Simulation summary

AlB2-type tantalum diboride, W substituting for Ta (W$_{\mathrm{Ta}}$), 1 out of 8 by r2SCAN → energy of substitution 1.86 eV
Ti$_2$Ru$_3$Ir$_3$Al$_4$ in Imm2, Rh substituting for Ir (Rh$_{\mathrm{Ir}}$) (next to 6 Al, 4 Ir, 2 Ru and 2 Ti), 1 out of 6 by r2SCAN → energy of substitution -0.09 eV